Calculated properties

* Sn2 Ti1 V5 in P-4m2, #115: PET-OMat-S (machine-learned potential) bulk modulus B_0 131 GPa
* GeAs2Te4 in R-3m, +2.4% biaxial strain in the (0001) plane: DFT (LDA) (remark: doubtful) ΔE vs. the undeformed cell 8.619 meV/atom
* Cu2 Se2 Si1 Te2 Zn1 in Fmm2, #42: DFT (LDA) ΔH_f -0.24 eV per atom
* MoMn2Al in Fm-3m, -4.5% biaxial strain in the (001) plane: vdW-DF2 lowest ω_opt(Γ) (< 0 if imaginary) 177.7 1/cm
* Ca1 O8 Re2 in P-3m1, #164: DFT (LDA) (remark: doubtful: it relaxed to a cell whose proportions differ from the given one's by over 8%) lowest ω_opt(Γ) (< 0 if imaginary) 51.17 1/cm
* LaYCN2O2 in P3m1, at 20 GPa: DFT-HSE06 length of lattice vector a 3.677 angstrom, unit cell dimension c 7.982 angstrom, crystal density 5.326 g/cc, mean NN distance 1.778 angstrom, smallest first-neighbour distance of nitrogen 1.208 angstrom, longest center-to-vertex distance in the N coordination polyhedron 1.210 angstrom
* As4 Mo1 Ta1 W2 in Amm2, #38: r2SCAN+SOC average volume per atom 16.4 Å³ per atom
* Al2 In4 P1 Sb5 in P3m1, #156: DFT-r2SCAN (remark: without LO-TO splitting) top zone-centre optical mode 335 1/cm
* Al1 Ge1 P1 Sr2 in P21/m, #11: r2SCAN0 calculated E_g 1.16 eV
* K3Au2Br in P4/mmm: MACE-MPA-0 (machine-learned potential) ΔH_f -0.80 eV per atom
* Ru1 Ta4 W1 in P4/mmm, #123: rMS-RPBEl N(E) within ~0.4 eV of E_F 0.556 states/eV per atom
* ordered LiSn0.5Ge0.5SeS in Fmm2, #42: PET-OMAD-S (machine-learned potential) ΔH_f -0.73 eV per atom